Calculated properties

formula, symmetry, system, functional, remark, result
CGeSi4, P3m1, -, PBEsol, -, bulk modulus 100 GPa
NaRhS2, P-3m1, -, SG4, without LO-TO splitting, top optical phonon 331 cm⁻¹
Al4PAs2Sb, I-4, -, r2SCAN, -, energy of formation -0.5 eV per atom
tetragonal Hg4Cu3Au, "P4/mmm, tetragonal", fixed AuCu3Zn4 cell, PBEsol, -, lowest optical phonon at the zone centre (negative if imaginary) 94.77 cm⁻¹
monoclinic dilead trioxide, "P2_1/c, monoclinic", under 4 GPa, r2SCAN, -, lowest optical phonon at the zone centre (negative if imaginary) 45.25 cm⁻¹; mean electronic relative permittivity 6.647; long-wavelength refractive index (mean over directions) 2.578
trigonal Cu8Ru3Ni, "P-3m1, trigonal", -, PBEsol, -, density of states within about 0.4 eV of the Fermi level 0.743 states/eV per atom; shear modulus (Hill average) 86.16 GPa; Young's modulus (Hill average) 227.7 GPa; elastic constant C11 375.7 GPa; elastic constant C12 160.0 GPa; elastic constant C13 124.6 GPa
orthorhombic GaAl3N2Bi2, "Cmm2, orthorhombic", -, HSE06, without LO-TO splitting, top optical phonon 755 cm⁻¹
trigonal AlGa2N2As, "P3m1, trigonal", -, OFR2, -, volume 14 Å³ per atom
trigonal WAlScO6, "P312, trigonal", -, PBEsol, -, lowest optical phonon at the zone centre (negative if imaginary) 108.9 cm⁻¹; mean electronic relative permittivity 5.144; lattice thermal conductivity along the c axis at 300 K 6.181 W/(m K); long-wavelength refractive index (mean over directions) 2.268; birefringence (extraordinary less ordinary index) -0.084
tetragonal Ca4AsSeSCl, "I-4m2, tetragonal", +1% strain applied along the [100] axis, HSE06, -, calculated band gap 2.3 eV
orthorhombic CuMgO2, "Cmme, orthorhombic", +1.5% strain applied along the [010] axis, HSE06, -, "density of states within about 0.2 eV of the Fermi level 0.161 states/eV per atom; energy relative to the unstrained cell 1.636 meV/atom; uniaxial stress, positive in tension 3.536 GPa"
triclinic Cr2MnTe4, "P-1, triclinic", -, r2SCAN, -, energy of formation -0.5 eV per atom
anatase-type TaNO, -, -, RPA@r2SCAN, -, energy of formation -1.9 eV per atom
LaIrNi, Imma, -, MACE-MPA-0 (machine-learned potential), -, lowest optical phonon at the zone centre (negative if imaginary) 74.13 cm⁻¹
cubic BiCo4In4Sb3, "P-43m, cubic", -, r2SCAN, -, lowest optical phonon at the zone centre (negative if imaginary) 61.30 cm⁻¹
KHg2InSe4, I222, -, r2SCAN, -, static permittivity 9